Relaxed structures from a DFT study of these cases:
- a regular As-As bond with added O near the interface of Al2O3 on As-terminated GaAs(001)
- a regular As-As bond near the interface of Al2O3 on As-terminated GaAs(001)

They can include metastable forms and reference structures, such as a clean host or a free molecule. Learned potentials proposed many of the starting structures, and made any amorphous part.

A periodic cell (Al56As56Ga48H4O79, charge +2), relaxed in r2SCAN:
243
Lattice="11.3358 0 0 0 11.3358 0 -0.0883 -0.3394 31.3893" pbc="T T T"
As 10.103 3.99 0.217
As 3.587 3.542 0.273
As 1.102 6.529 0.309
As 0.833 0.386 0.392
H 11.26 5.251 0.426
As 7.479 7.31 0.367
As 10.282 10.01 0.577
As 4.793 10.136 0.743
As 6.493 0.562 0.953
Ga 8.433 5.371 1.571
Ga 11.225 2.444 1.732
Ga 2.656 5.253 1.726
Ga 5.282 2.64 1.776
Ga 11.305 8.031 1.834
Ga 5.811 8.166 1.904
Ga 2.698 10.988 1.914
Ga 8.498 10.895 2.097
As 6.984 3.92 3.038
As 4.156 6.732 3.087
As 1.291 3.84 3.234
As 9.783 6.682 3.212
As 4.049 1.132 3.324
As 9.838 1.146 3.304
As 1.369 9.456 3.272
As 7.062 9.511 3.486
Ga 5.561 5.309 4.527
Ga 8.328 2.548 4.624
Ga 11.193 5.256 4.626
Ga 11.255 10.946 4.643
Ga 2.773 8.04 4.657
Ga 5.521 11.001 4.705
Ga 2.654 2.502 4.75
Ga 8.455 8.036 4.783
As 4.156 3.926 6.034
As 1.308 6.657 6.041
As 1.27 1.021 6.106
As 6.963 1.087 6.058
As 9.76 3.89 6.075
As 6.933 6.648 6.078
As 4.111 9.524 6.072
As 9.858 9.536 6.086
Ga 11.156 2.431 7.491
Ga 5.526 2.487 7.469
Ga 2.711 5.278 7.489
Ga 8.339 5.261 7.519
Ga 5.521 8.096 7.48
Ga 11.253 8.093 7.479
Ga 2.686 10.932 7.508
Ga 8.381 10.955 7.456
As 6.941 9.536 8.849
As 4.114 1.047 8.864
As 9.758 1.014 8.914
As 1.272 3.845 8.871
As 6.926 3.852 8.927
As 4.111 6.687 8.916
As 9.783 6.703 8.869
As 1.285 9.498 8.92
Ga 2.682 2.438 10.299
Ga 8.316 2.412 10.334
Ga 5.507 5.262 10.35
Ga 11.165 5.252 10.283
Ga 2.702 8.1 10.344
Ga 8.329 8.096 10.266
Ga 11.161 10.894 10.317
Ga 5.534 10.969 10.269
As 1.279 0.979 11.669
As 9.714 3.864 11.699
As 1.258 6.645 11.699
As 6.951 6.686 11.726
As 4.155 9.548 11.69
As 9.668 9.511 11.716
As 6.903 1.005 11.763
As 4.104 3.82 11.755
Ga 11.131 2.381 13.004
Ga 11.058 8.006 13.031
Ga 2.669 5.244 13.147
Ga 5.588 8.171 13.113
Ga 2.724 10.934 13.105
Ga 5.506 2.41 13.225
Ga 8.286 5.233 13.199
Ga 8.266 10.906 13.215
As 1.147 9.506 14.274
As 1.218 3.714 14.414
As 9.697 1.071 14.483
As 4.157 6.768 14.469
As 9.741 6.624 14.578
As 4.08 0.994 14.662
As 6.852 3.853 14.692
As 6.865 9.505 14.742
Ga 2.529 8.101 15.683
Ga 11.173 10.995 15.767
Ga 11.076 4.994 15.868
Ga 2.601 2.451 16.005
Ga 8.402 2.462 16.053
Ga 5.32 5.285 16.06
Ga 8.412 8.098 16.085
Ga 5.507 11.049 16.213
As 1.719 6.059 16.928
As 10.274 9.248 17.099
As 1.389 0.7 17.377
As 3.484 4.337 17.43
As 10.031 3.54 17.476
As 6.988 6.62 17.51
As 2.474 9.813 17.481
As 7.092 0.975 17.575
O 4.319 10.365 17.759
H 6.063 2.07 17.869
H 1.287 6.459 18.322
Al 8.717 5.235 18.591
Al 10.193 9.87 19.378
Al 4.468 10.38 19.522
O 9.791 6.165 19.639
Al 6.499 7.451 19.726
O 11.043 8.369 20.014
O 5.196 8.8 20.011
O 8.599 10.243 20.033
O 5.5 0.393 20.127
O 2.83 2.072 20.224
O 8.25 4.404 20.176
O 2.385 7.545 20.191
Al 1.391 9.172 20.241
O 2.826 10.52 20.224
Al 7.426 0.172 20.306
O 0.226 10.716 20.317
Al 1.596 0.663 20.408
O 5.557 3.317 20.418
O 5.247 6.317 20.47
O 8.355 1.674 20.558
Al 4.538 1.857 20.584
O 0.362 2.046 20.598
O 0.447 4.718 20.585
Al 4.068 7.619 20.699
Al 7.318 3.121 20.818
O 2.935 4.765 20.809
Al 1.642 6.002 20.757
O 7.859 7.838 20.769
Al 1.631 3.355 20.909
Al 9.973 4.817 20.893
Al 9.713 7.479 20.884
Al 4.682 4.764 21.144
Al 10.091 1.724 21.265
Al 7.988 9.245 21.922
O 9.792 3.33 22.056
O 9.823 6.112 22.137
O 1.248 9.169 22.068
O 7.343 10.93 22.104
O 9.725 8.945 22.154
O 1.856 0.694 22.27
O 4.472 1.744 22.348
Al 11.08 10.156 22.322
O 10.267 0.436 22.447
O 3.874 7.774 22.432
O 1.41 6.458 22.482
O 7.088 2.942 22.592
O 1.57 3.515 22.861
O 4.933 4.566 22.859
Al 3.476 0.424 23.005
Al 2.171 8.006 22.965
O 4.255 10.295 23.014
O 6.777 8.548 23.187
Al 5.035 8.845 23.283
Al 5.526 2.647 23.444
Al 8.659 3.098 23.394
Al 1.443 1.873 23.546
Al 7.598 0.256 23.744
Al 1.395 5.132 23.653
Al 9.606 5.975 23.852
O -0.022 10.362 24.145
O 8.739 1.573 24.19
O 6.103 0.973 24.361
O 8.576 4.544 24.355
Al 10.151 0.431 24.456
O 2.819 1.175 24.492
O 8.823 7.411 24.46
O 8.747 10.441 24.543
O 0.05 1.847 24.572
Al 4.673 5.089 24.585
O 11.172 5.412 24.606
O 2.836 5.638 24.573
O 2.144 8.522 24.645
Al 6.815 7.683 24.834
O 5.033 3.354 24.954
O 6.354 5.953 25.032
O 5.01 8.258 24.952
Al 9.191 8.916 25.329
Al 0.859 9.55 25.373
Al 7.571 4.906 25.819
Al 3.561 9.023 25.797
Al 5.678 0.392 25.984
O 4.314 10.621 25.96
Al 2.918 0.565 26.168
Al 0.06 2.012 26.337
Al 2.785 6.061 26.347
O 7.651 8.536 26.272
O 10.805 8.78 26.271
Al 10.884 5.152 26.407
O 1.969 10.374 26.399
O 10.384 0.555 26.48
O 4.195 5.06 26.499
O 9.056 5.622 26.619
Al 4.791 3.411 26.722
O 4.527 1.543 26.841
O 1.764 1.886 26.828
O 7.049 0.08 26.926
O 10.698 3.499 26.939
O 1.181 5.65 26.943
O 6.631 3.859 26.968
O 3.212 7.703 26.961
Al 7.779 8.407 27.996
Al 11.18 8.715 28.082
Al 10.383 0.359 28.245
O 3.802 3.162 28.438
Al 8.891 5.648 28.393
O 7.493 6.742 28.529
Al 6.993 0.143 28.637
Al 1.799 2.385 28.566
O 9.475 8.629 28.609
Al 4.499 1.407 28.739
Al 6.88 3.575 28.728
O 10.6 5.52 28.697
O 1.083 7.636 28.689
O 0.234 10.374 28.661
O 11.229 1.814 28.758
Al 3.004 7.726 28.752
Al 10.613 3.571 28.925
O 8.576 3.986 28.907
Al 1.094 5.76 28.865
O 5.192 -0.231 29
O 6.296 1.94 29.009
O 8.861 0.07 29.112
O 2.708 0.907 29.09
O 1.119 3.923 29.115
O 2.947 5.922 29.111
O 7.186 9.556 29.225
O 4.892 7.812 29.279
O 5.716 4.857 29.403
O 2.971 9.446 29.372
Al 1.786 10.767 29.546
Al 3.947 4.503 29.64
Al 6.138 6.576 29.738
Al 4.777 9.563 29.735
Al 8.876 9.778 29.919
H 6.787 0.394 30.887

A periodic cell (Al56As56Ga48H4O79), relaxed in r2SCAN:
243
Lattice="11.3358 0 0 0 11.3358 0 -0.0883 -0.3394 31.3893" pbc="T T T"
As 9.566 3.458 0.219
As 3.618 3.577 0.291
As 1.154 6.607 0.317
As 0.846 0.416 0.394
As 7.496 7.312 0.357
H 0.08 5.55 0.517
As 10.287 10.046 0.572
As 4.82 10.169 0.741
As 6.524 0.61 0.938
Ga 8.521 5.326 1.499
Ga 11.157 2.526 1.74
Ga 2.694 5.31 1.737
Ga 5.341 2.704 1.788
Ga 0.013 8.098 1.864
Ga 5.855 8.199 1.91
Ga 2.722 11.038 1.917
Ga 8.534 10.966 2.1
As 7.024 3.99 3.079
As 4.202 6.775 3.118
As 1.305 3.89 3.219
As 9.81 6.718 3.191
As 4.087 1.186 3.328
As 1.399 9.525 3.312
As 9.888 1.167 3.363
As 7.101 9.566 3.486
Ga 8.369 2.596 4.648
Ga 11.237 5.323 4.628
Ga 5.606 5.357 4.566
Ga 2.68 2.563 4.744
Ga 2.826 8.108 4.68
Ga 11.29 10.998 4.706
Ga 5.565 11.058 4.718
Ga 8.499 8.082 4.774
As 1.317 1.096 6.148
As 7 1.145 6.098
As 4.179 3.98 6.067
As 9.811 3.956 6.104
As 1.353 6.721 6.074
As 6.982 6.716 6.113
As 4.168 9.592 6.115
As 9.88 9.583 6.126
Ga 11.218 2.519 7.537
Ga 5.568 2.552 7.504
Ga 8.404 5.341 7.549
Ga 2.766 5.35 7.53
Ga 5.591 8.171 7.528
Ga 11.302 8.166 7.505
Ga 2.744 11.015 7.544
Ga 8.422 11.023 7.507
As 4.15 1.138 8.93
As 1.323 3.945 8.947
As 9.84 6.796 8.917
As 6.994 9.611 8.937
As 9.82 1.09 8.966
As 6.98 3.93 8.957
As 4.173 6.763 8.974
As 1.342 9.574 8.955
Ga 11.241 5.39 10.344
Ga 5.547 11.038 10.333
Ga 2.744 2.548 10.387
Ga 8.384 2.511 10.37
Ga 5.594 5.344 10.403
Ga 2.749 8.177 10.391
Ga 8.425 8.195 10.354
Ga 11.246 10.98 10.365
As 9.782 4.007 11.726
As 1.341 1.068 11.757
As 6.948 1.09 11.768
As 1.325 6.771 11.822
As 7.035 6.771 11.8
As 4.147 9.622 11.784
As 9.819 9.582 11.818
As 4.169 3.961 11.855
Ga 11.214 2.554 13.027
Ga 5.622 8.235 13.151
Ga 8.346 11.002 13.191
Ga 5.578 2.489 13.255
Ga 2.722 5.382 13.292
Ga 8.421 5.363 13.295
Ga 11.189 8.108 13.264
Ga 2.771 11.042 13.258
As 9.611 1.353 14.391
As 1.348 3.768 14.515
As 1.048 9.826 14.565
As 4.237 1.014 14.719
As 6.923 3.964 14.686
As 4.248 6.925 14.696
As 7.005 9.531 14.665
As 9.92 6.674 14.777
Ga 10.916 0.028 15.836
Ga 2.724 2.388 16.052
Ga 8.399 2.605 16.093
Ga 0.011 5.057 16.07
Ga 5.423 5.283 16.098
Ga 8.5 8.18 16.129
Ga 5.747 11.009 16.189
Ga 3.643 8.569 16.49
As 1.542 9.592 16.954
As 9.311 10.191 17.154
As 2.098 5.978 17.268
As 1.36 0.73 17.399
As 10.112 3.548 17.514
As 3.74 4.14 17.493
As 7.05 6.628 17.5
O 4.76 9.885 17.505
As 7.048 1.141 17.611
H 5.888 2.172 17.761
Al 8.713 5.18 18.578
H 1.4 5.727 18.63
Al 4.418 10.194 19.235
Al 10.079 9.845 19.344
O 9.796 6.084 19.627
Al 6.445 7.361 19.704
O 2.697 10.288 19.845
O 10.936 8.323 19.852
O 5.362 0.242 19.988
O 5.135 8.688 19.956
O 8.213 4.339 20.15
O 2.319 7.488 20.137
O 8.472 10.136 20.115
Al 1.532 0.563 20.249
O 2.782 1.967 20.157
Al 1.282 9.058 20.201
Al 7.315 0.115 20.28
O 0.147 10.63 20.299
O 5.528 3.214 20.398
O 5.185 6.22 20.426
Al 4.493 1.748 20.497
O 8.296 1.592 20.568
O 0.312 1.942 20.584
O 0.395 4.591 20.59
Al 1.601 5.888 20.618
O 2.892 4.648 20.739
Al 4.003 7.532 20.652
O 7.807 7.734 20.741
Al 7.285 3.058 20.808
Al 9.655 7.408 20.835
Al 1.591 3.245 20.876
Al 9.938 4.734 20.879
Al 4.632 4.663 21.096
Al 10.035 1.646 21.255
Al 7.944 9.216 21.827
O 9.746 3.254 22.044
O 1.183 9.06 22.006
O 9.77 6.049 22.096
O 9.687 8.86 22.082
O 7.231 10.889 22.09
O 1.879 0.557 22.153
O 4.469 1.659 22.276
Al 11.03 10.072 22.269
O 10.199 0.333 22.405
O 1.4 6.352 22.372
O 3.834 7.675 22.386
O 7.051 2.919 22.586
O 1.559 3.405 22.81
O 4.866 4.492 22.823
Al 3.484 0.34 22.945
Al 2.127 7.898 22.903
O 4.213 10.191 22.914
O 6.747 8.481 23.134
Al 5.003 8.755 23.222
Al 1.427 1.738 23.431
Al 5.474 2.603 23.404
Al 8.62 3.049 23.397
Al 1.376 5.048 23.567
Al 7.534 0.198 23.72
Al 9.575 5.938 23.808
O 11.248 10.24 24.088
O 8.697 1.502 24.152
O 6.043 0.923 24.332
O 8.567 4.505 24.349
Al 10.098 0.332 24.394
O 2.792 1.085 24.417
O 0.04 1.674 24.443
O 8.794 7.365 24.432
O 11.167 5.406 24.503
O 2.778 5.571 24.538
O 8.69 10.374 24.505
Al 4.634 5.035 24.563
O 2.099 8.438 24.579
Al 6.788 7.633 24.796
O 4.998 3.301 24.927
O 4.97 8.192 24.899
O 6.343 5.899 25.005
Al 9.155 8.864 25.313
Al 0.817 9.462 25.321
Al 3.514 8.964 25.742
Al 7.576 4.879 25.827
O 4.28 10.558 25.9
Al 5.627 0.345 25.959
Al 2.878 0.504 26.116
Al 0.028 1.94 26.189
Al 10.873 5.054 26.275
Al 2.724 6.002 26.328
O 7.619 8.482 26.252
O 10.766 8.738 26.25
O 1.942 10.296 26.32
O 10.359 0.492 26.435
O 4.159 5.025 26.446
O 10.674 3.419 26.619
O 9.089 5.598 26.625
Al 4.77 3.377 26.706
O 4.462 1.488 26.796
O 1.699 1.793 26.79
O 7 0.034 26.895
O 6.606 3.835 26.95
O 1.108 5.6 26.933
O 3.163 7.657 26.918
Al 7.763 8.371 27.984
Al 11.153 8.716 28.064
Al 10.334 0.372 28.211
O 3.851 3.154 28.39
Al 8.905 5.59 28.402
Al 1.617 2.313 28.53
O 7.497 6.706 28.517
Al 6.948 0.12 28.61
O 1.04 7.608 28.645
O 9.454 8.623 28.596
O 0.21 10.385 28.634
Al 4.443 1.391 28.704
Al 6.837 3.55 28.727
Al 2.962 7.694 28.719
O 11.131 1.846 28.769
O 8.515 3.965 28.915
O 10.566 5.428 28.896
Al 1.044 5.713 28.856
O 5.139 -0.256 28.973
O 6.255 1.903 28.961
O 2.908 5.883 29.036
O 8.817 0.041 29.067
O 2.644 0.91 29.071
O 1.106 3.873 29.189
O 7.152 9.53 29.202
O 4.858 7.784 29.269
Al 10.562 3.561 29.411
O 5.69 4.854 29.39
O 2.933 9.419 29.354
Al 3.921 4.481 29.604
Al 1.752 10.75 29.56
Al 6.134 6.561 29.734
Al 4.742 9.539 29.728
Al 8.845 9.768 29.91
H 6.814 0.436 30.871

A periodic cell (Al56As56Ga48H4O79, charge -1, net moment 1 μB), relaxed in r2SCAN:
243
Lattice="11.3358 0 0 0 11.3358 0 -0.0883 -0.3394 31.3893" pbc="T T T"
As 9.616 3.459 0.047
As 3.623 3.541 0.264
As 1.107 6.532 0.274
As 7.508 7.279 0.339
As 0.851 0.388 0.384
H 0.033 5.472 0.469
As 10.299 10.011 0.562
As 4.823 10.134 0.739
As 6.526 0.572 0.938
Ga 8.534 5.248 1.407
Ga 11.121 2.495 1.641
Ga 2.662 5.253 1.706
Ga 5.331 2.657 1.772
Ga 11.33 8.04 1.822
Ga 5.849 8.147 1.884
Ga 2.715 10.991 1.897
Ga 8.529 10.912 2.089
As 7.024 3.945 3.02
As 9.788 6.649 3.132
As 4.181 6.719 3.068
As 1.268 3.826 3.167
As 4.07 1.138 3.299
As 9.882 1.136 3.307
As 1.387 9.461 3.261
As 7.089 9.508 3.463
Ga 5.587 5.295 4.512
Ga 8.346 2.537 4.596
Ga 11.208 5.26 4.578
Ga 2.799 8.04 4.636
Ga 11.273 10.938 4.647
Ga 2.645 2.507 4.702
Ga 8.483 8.004 4.731
Ga 5.54 10.999 4.684
As 6.979 1.087 6.044
As 4.155 3.918 6.01
As 9.781 3.893 6.049
As 1.321 6.652 6.018
As 1.294 1.022 6.097
As 6.955 6.646 6.062
As 4.135 9.525 6.059
As 9.87 9.509 6.066
Ga 8.401 10.946 7.436
Ga 11.178 2.438 7.474
Ga 5.537 2.485 7.453
Ga 2.728 5.279 7.473
Ga 8.366 5.261 7.504
Ga 5.55 8.099 7.468
Ga 11.27 8.083 7.469
Ga 2.714 10.935 7.503
As 6.963 9.54 8.846
As 9.78 1.013 8.896
As 4.133 1.056 8.869
As 1.288 3.854 8.867
As 6.942 3.854 8.914
As 4.131 6.69 8.904
As 9.8 6.701 8.871
As 1.308 9.494 8.909
Ga 8.338 2.411 10.323
Ga 2.704 2.456 10.309
Ga 5.532 5.27 10.349
Ga 11.191 5.259 10.29
Ga 2.72 8.093 10.347
Ga 8.352 8.107 10.277
Ga 11.193 10.9 10.308
Ga 5.555 10.971 10.274
As 1.307 0.986 11.671
As 9.735 3.865 11.693
As 1.28 6.644 11.72
As 6.958 6.702 11.736
As 4.168 9.549 11.691
As 9.708 9.519 11.713
As 6.922 1.017 11.763
As 4.123 3.849 11.773
Ga 11.158 2.386 13.009
Ga 11.115 8.041 13.058
Ga 5.585 8.18 13.146
Ga 2.764 10.952 13.123
Ga 5.518 2.42 13.241
Ga 2.695 5.262 13.206
Ga 8.32 5.251 13.191
Ga 8.297 10.91 13.206
As 1.192 9.543 14.312
As 1.26 3.676 14.448
As 9.705 1.096 14.476
As 9.777 6.63 14.579
As 4.131 6.831 14.555
As 4.149 0.973 14.683
As 6.877 3.887 14.68
As 6.907 9.524 14.715
Ga 11.152 11.013 15.787
Ga 11.111 4.985 15.866
Ga 2.449 8.123 15.854
Ga 2.631 2.348 16.059
Ga 8.439 2.515 16.051
Ga 5.33 5.297 16.063
Ga 8.409 8.094 16.064
Ga 5.606 11.03 16.268
As 1.75 5.97 16.982
As 10.269 9.229 17.111
As 3.532 4.278 17.443
As 1.329 0.646 17.466
As 10.056 3.576 17.481
As 6.987 6.618 17.516
As 7.173 1.058 17.553
As 1.919 9.578 17.729
O 4.723 10.309 17.692
H 6.112 2.125 17.83
H 1.284 6.303 18.386
Al 8.707 5.237 18.597
Al 10.155 9.87 19.387
Al 4.457 10.374 19.369
O 9.767 6.158 19.667
Al 6.461 7.473 19.717
O 10.978 8.371 20.044
O 5.173 8.804 20.032
O 5.499 0.4 20.1
O 8.549 10.232 20.054
O 2.805 2.095 20.239
O 8.231 4.39 20.18
O 2.358 7.522 20.222
Al 1.355 9.164 20.19
O 2.865 10.598 20.229
Al 7.381 0.187 20.275
Al 1.582 0.664 20.385
O 5.53 3.306 20.427
O 0.165 10.729 20.373
O 5.217 6.313 20.462
O 8.338 1.67 20.575
Al 4.515 1.828 20.571
O 0.337 2.053 20.612
O 0.419 4.714 20.615
Al 4.043 7.627 20.691
Al 7.29 3.11 20.818
O 2.906 4.76 20.825
Al 1.617 5.995 20.778
O 7.827 7.832 20.772
Al 1.609 3.352 20.924
Al 9.946 4.813 20.91
Al 9.672 7.476 20.907
Al 4.656 4.76 21.136
Al 10.07 1.722 21.274
Al 7.963 9.275 21.884
O 1.236 9.175 22.041
O 9.769 3.328 22.072
O 7.306 10.948 22.106
O 9.792 6.105 22.16
O 9.688 8.955 22.173
O 1.814 0.702 22.271
O 4.455 1.713 22.342
Al 11.063 10.168 22.29
O 3.859 7.767 22.431
O 10.228 0.444 22.468
O 1.383 6.459 22.503
O 7.061 2.939 22.599
O 1.55 3.519 22.882
O 4.909 4.568 22.855
Al 2.153 8.017 22.944
Al 3.432 0.406 22.981
O 4.184 10.271 23.116
O 6.761 8.56 23.18
Al 5.018 8.837 23.277
Al 5.497 2.626 23.443
Al 8.631 3.096 23.403
Al 1.423 1.874 23.555
Al 7.581 0.259 23.742
Al 1.374 5.134 23.673
Al 9.591 5.967 23.876
O -0.04 10.359 24.129
O 8.714 1.578 24.208
Al 10.134 0.432 24.449
O 6.086 0.969 24.37
O 8.558 4.538 24.368
O 2.804 1.17 24.485
O 8.802 7.408 24.461
O 8.729 10.45 24.549
O 0.031 1.845 24.579
Al 4.655 5.086 24.582
O 11.157 5.409 24.629
O 2.819 5.63 24.587
O 2.12 8.511 24.634
Al 6.805 7.682 24.822
O 4.994 3.346 24.945
O 4.999 8.244 24.946
O 6.346 5.95 25.029
Al 9.176 8.921 25.315
Al 0.841 9.547 25.354
Al 7.56 4.908 25.834
Al 3.545 9.021 25.774
Al 5.662 0.384 25.991
O 4.303 10.609 25.993
Al 2.903 0.564 26.163
Al 0.037 2.015 26.349
O 7.634 8.55 26.259
O 10.788 8.781 26.258
Al 10.874 5.133 26.442
Al 2.774 6.053 26.363
O 1.949 10.376 26.375
O 10.372 0.546 26.482
O 4.194 5.064 26.496
O 9.052 5.641 26.616
Al 4.774 3.408 26.717
O 4.51 1.541 26.834
O 1.753 1.89 26.818
O 7.035 0.081 26.933
O 3.198 7.707 26.947
O 10.674 3.488 26.95
O 6.606 3.849 26.956
O 1.174 5.635 26.96
Al 7.763 8.424 27.982
Al 11.168 8.716 28.07
Al 10.379 0.357 28.246
O 3.793 3.168 28.424
Al 8.884 5.673 28.393
O 7.472 6.76 28.5
Al 6.983 0.156 28.646
Al 1.763 2.38 28.562
O 9.463 8.628 28.597
Al 4.481 1.412 28.737
O 11.246 1.8 28.749
Al 6.853 3.587 28.729
O 10.589 5.522 28.716
O 1.075 7.643 28.669
Al 2.992 7.732 28.738
O 0.229 10.369 28.652
O 8.523 4.038 28.874
Al 1.081 5.761 28.896
O 5.181 -0.223 29.004
O 6.274 1.948 28.995
O 8.855 0.055 29.097
O 2.696 0.908 29.077
Al 10.589 3.559 29.083
O 1.113 3.919 29.149
O 2.945 5.927 29.082
O 7.173 9.561 29.221
O 4.88 7.82 29.267
O 5.693 4.875 29.383
O 2.964 9.45 29.365
Al 3.934 4.508 29.628
Al 1.774 10.769 29.553
Al 6.133 6.588 29.726
Al 4.768 9.568 29.734
Al 8.866 9.772 29.921
H 6.827 0.404 30.875

A periodic cell (Al56As56Ga48H4O79, charge -2, net moment 2 μB), relaxed in r2SCAN:
243
Lattice="11.3358 0 0 0 11.3358 0 -0.0883 -0.3394 31.3893" pbc="T T T"
As 9.591 3.405 0.199
As 3.648 3.559 0.273
As 1.123 6.555 0.297
As 1.087 0.521 0.423
As 7.482 7.218 0.351
H 0.058 5.495 0.52
As 10.224 10.043 0.518
As 4.882 10.133 0.723
As 6.562 0.588 0.931
Ga 8.523 5.252 1.476
Ga 11.238 2.445 1.658
Ga 2.696 5.278 1.714
Ga 5.372 2.67 1.765
Ga 11.278 8.126 1.756
Ga 5.875 8.152 1.89
Ga 2.831 11.056 1.889
Ga 8.546 10.889 2.062
As 7.049 3.935 3.064
As 4.21 6.732 3.089
As 9.832 6.675 3.139
As 1.319 3.841 3.187
As 1.43 9.497 3.205
As 9.917 1.115 3.299
As 4.162 1.157 3.338
As 7.113 9.514 3.475
Ga 5.62 5.308 4.527
Ga 8.412 2.526 4.6
Ga 11.252 5.283 4.579
Ga 2.81 8.079 4.612
Ga -0.009 10.942 4.623
Ga 2.703 2.517 4.71
Ga 8.526 8.022 4.733
Ga 5.601 11.006 4.714
As 4.205 3.928 6.034
As 1.366 6.683 6.023
As 1.339 1.028 6.096
As 7.045 1.092 6.069
As 9.83 3.905 6.055
As 7.003 6.659 6.072
As 4.17 9.53 6.065
As 9.926 9.526 6.07
Ga 8.465 10.956 7.448
Ga 5.598 2.493 7.464
Ga 11.236 2.456 7.471
Ga 2.786 5.315 7.467
Ga 8.418 5.272 7.506
Ga -0.017 8.107 7.476
Ga 5.6 8.114 7.471
Ga 2.757 10.942 7.5
As 9.843 1.027 8.908
As 4.184 1.055 8.867
As 1.34 3.899 8.852
As 7.003 3.865 8.931
As 4.201 6.701 8.924
As 9.841 6.729 8.879
As 1.366 9.504 8.934
As 7.023 9.547 8.859
Ga 8.405 2.424 10.334
Ga 2.769 2.501 10.26
Ga 11.252 5.307 10.279
Ga 8.404 8.122 10.306
Ga 11.25 10.919 10.32
Ga 5.603 10.967 10.274
Ga 5.61 5.285 10.373
Ga 2.792 8.101 10.364
As 1.354 1.071 11.624
As 9.799 3.92 11.681
As 1.351 6.653 11.742
As 4.246 9.539 11.726
As 9.786 9.518 11.746
As 6.973 1.013 11.753
As 4.186 3.847 11.762
As 7.029 6.716 11.795
Ga 11.224 2.467 12.994
Ga 2.821 11.039 13.021
Ga 11.231 8.071 13.109
Ga 5.593 2.435 13.226
Ga 2.747 5.225 13.207
Ga 8.435 5.279 13.24
Ga 5.609 8.122 13.238
Ga 8.329 10.892 13.196
As 1.274 9.698 14.267
As 9.67 1.204 14.381
As 1.352 3.651 14.498
As 4.235 0.943 14.635
As 4.088 6.772 14.62
As 6.941 3.908 14.675
As 9.988 6.585 14.655
As 7.008 9.483 14.776
Ga 11.215 -0.098 15.61
Ga 2.92 8.716 15.819
Ga 2.731 2.251 16.053
Ga 8.466 2.537 16.063
Ga 0.058 4.994 16.053
Ga 5.356 5.237 16.061
Ga 8.549 7.99 16.061
Ga 5.61 10.986 16.273
As 10.184 9.593 17.071
As 2.058 5.895 17.317
As 1.255 0.663 17.462
As 10.095 3.564 17.507
As 3.713 4.049 17.485
As 7.018 6.605 17.505
As 7.158 1.057 17.559
As 1.353 9.44 17.626
O 4.582 10.322 17.645
H 6.091 2.123 17.808
Al 8.707 5.198 18.597
H 1.339 5.573 18.659
Al 4.394 10.367 19.335
Al 10.08 9.911 19.428
O 9.761 6.125 19.662
Al 6.408 7.457 19.684
O 10.857 8.379 19.983
O 5.118 8.793 19.97
O 8.454 10.217 20.031
O 5.419 0.385 20.088
Al 1.27 9.132 20.149
O 2.746 10.489 20.089
O 2.759 2.04 20.237
O 8.209 4.369 20.179
O 2.303 7.526 20.182
Al 7.31 0.183 20.288
Al 1.536 0.616 20.401
O 5.513 3.305 20.448
O 5.158 6.311 20.43
O 0.09 10.724 20.396
O 8.285 1.652 20.605
Al 4.476 1.844 20.56
O 0.303 2.006 20.662
O 0.373 4.654 20.661
Al 1.587 5.948 20.665
Al 3.985 7.631 20.657
Al 7.266 3.11 20.849
O 2.877 4.708 20.796
O 7.761 7.811 20.752
Al 1.574 3.31 20.945
Al 9.915 4.785 20.922
Al 9.6 7.454 20.879
Al 4.62 4.761 21.136
Al 10.023 1.696 21.308
Al 7.891 9.246 21.885
O 1.155 9.126 22.004
O 9.726 3.307 22.093
O 9.721 6.099 22.139
O 9.617 8.927 22.142
O 7.247 10.927 22.106
O 1.836 0.638 22.266
O 4.429 1.742 22.336
Al 10.995 10.119 22.291
O 1.378 6.416 22.423
O 3.809 7.766 22.397
O 10.158 0.389 22.469
O 7.035 2.967 22.627
O 1.541 3.476 22.885
O 4.87 4.599 22.858
Al 2.095 7.98 22.905
Al 3.459 0.41 23.004
O 4.221 10.278 23.009
O 6.711 8.524 23.17
Al 4.969 8.812 23.264
Al 5.465 2.648 23.449
Al 8.604 3.095 23.443
Al 1.415 1.822 23.536
Al 1.359 5.122 23.623
Al 7.528 0.247 23.742
Al 9.556 5.986 23.854
O 11.213 10.274 24.122
O 8.673 1.555 24.207
Al 10.078 0.377 24.439
O 6.032 0.973 24.353
O 8.547 4.554 24.387
O 2.794 1.155 24.488
O 0.011 1.725 24.518
O 8.773 7.415 24.463
O 8.662 10.424 24.546
Al 4.618 5.102 24.598
O 11.144 5.459 24.554
O 2.765 5.626 24.59
O 2.078 8.499 24.592
Al 6.761 7.681 24.828
O 4.962 3.36 24.949
O 4.941 8.232 24.933
O 6.329 5.952 25.045
Al 9.14 8.913 25.343
Al 0.792 9.506 25.352
Al 3.482 9.015 25.772
Al 7.562 4.931 25.863
Al 5.612 0.388 25.98
O 4.266 10.599 25.959
Al 2.863 0.554 26.177
Al -0.018 1.975 26.276
Al 10.856 5.1 26.333
O 7.587 8.532 26.264
O 10.749 8.776 26.287
O 1.923 10.344 26.342
Al 2.711 6.04 26.382
O 10.33 0.508 26.484
O 4.158 5.079 26.485
Al 4.752 3.423 26.727
O 10.625 3.466 26.675
O 9.072 5.654 26.653
O 4.466 1.54 26.812
O 1.678 1.859 26.803
O 6.993 0.084 26.904
O 3.132 7.704 26.942
O 6.596 3.861 26.955
O 1.095 5.633 26.976
Al 7.725 8.384 27.988
Al 11.124 8.745 28.115
Al 10.314 0.365 28.267
O 3.807 3.187 28.398
Al 8.888 5.631 28.434
Al 1.633 2.348 28.547
O 7.46 6.719 28.513
Al 6.937 0.161 28.62
O 9.407 8.642 28.602
Al 4.44 1.429 28.72
Al 6.83 3.58 28.732
O 1.025 7.644 28.688
Al 2.953 7.731 28.746
O 0.212 10.405 28.679
O 11.125 1.858 28.757
O 8.501 4 28.922
O 10.55 5.458 28.904
Al 1.03 5.75 28.925
O 5.138 -0.21 28.986
O 2.659 0.92 29.003
O 6.246 1.943 28.971
O 2.9 5.914 29.046
O 8.776 0.023 29.09
O 1.088 3.894 29.203
O 7.065 9.523 29.192
O 4.848 7.787 29.263
Al 10.55 3.575 29.397
O 5.667 4.863 29.365
O 2.961 9.451 29.365
Al 3.907 4.508 29.617
Al 1.782 10.786 29.587
Al 6.107 6.56 29.742
Al 4.8 9.551 29.708
Al 8.75 9.738 29.965
H 6.872 0.422 30.869
